Computed values

* (010)-oriented B5P2AsSb2 surface (space group Imm2), 3.4 Å film: r2SCAN meta-GGA electron affinity χ 3.99 eV